DFT results

| Formula | Case | Method | Remark | Result |
|---|---|---|---|---|
| NH2/NH-terminated amorphous Si3N4 (4.3 NH2/nm², 4.3 NH/nm²) | reaction [C6H5O]* + HfCl4 → Cl* + [C6H5O]HfCl3 at a full inhibitor layer of phenol (bound by phenol → C6H5O* + H*; 1.7 per nm²), 1.16 nm² periodic slab, gas held at 10 Pa | transition-state theory on HSE06-D3(BJ)//r2SCAN+rVV10 | not checked against measurements; its edge-sharing tetrahedra may be unusually reactive; one patch of a glass that a learned potential made; the slab has a lower form; with estimated vibrations | log10 of the rate constant of the reaction from the adsorbed state in s⁻¹ (250 °C) -7.7 |
| clean (100) surface of TiN | tricarbonyl(cycloheptatriene)molybdenum adsorbed on a full inhibitor layer of ethanol (bound by EtOH → C2H5O* + ½ H2; 6.7 per nm²), surface cell area 1.78 nm² | r2SCAN+rVV10 | not checked against measurements; its electronic state is in doubt | molecular adsorption energy (negative if bound) -0.49 eV |
| bare TaN(100), cubic phase, distorted | reaction Hf(NMe2)4 → Hf(NMe2)3* + NMe2* (Hf(NMe2)4 = tetrakis(dimethylamido)hafnium) at a full inhibitor layer of aniline (bound by aniline → C6H6N* + ½ H2; 3.9 per nm²), less one molecule per cell,, 1.54 nm² periodic slab, gas held at 10 Pa | transition-state theory on rev-vdW-DF2//r2SCAN+rVV10 | not checked against measurements; a structure isn't fully relaxed; an upper limit; from a constrained structure, not a true saddle; its electronic state is in doubt; the final products' energy is unknown; the ideal slab's distortion is peculiar to this cell; the true top may be higher; with estimated vibrations | log10 of the net rate per site in s⁻¹, ignoring competing reactions (150 °C) -37.7; log10 of the net rate per site in s⁻¹, ignoring competing reactions (250 °C) -31.8; log10 of the net rate per site in s⁻¹, ignoring competing reactions (350 °C) -27.8 |
| hydroxylated hexagonal La2O3(0001) slab with a surface OH concentration of 10.0 nm⁻² | reaction O-H* + HfCl4 → O-HfCl3* + HCl at a full inhibitor layer of butanethiol (bound by BuSH + OH* → C4H9S* + H2O; 5.8 per nm²), less one molecule per cell,, surface cell area 1.20 nm² | r2SCAN+rVV10 | not checked against measurements; from a constrained structure, not a true saddle; the slab has a lower form; the surface has many forms, and lower ones may exist; the true top may be higher | transition-state energy (relative to the separated reactants) -0.03 eV; activation barrier (from the adsorbed state) 0.53 eV; shift of the transition-state energy by the inhibitor (inhibited less uninhibited surface, each at its best site) 2.44 eV |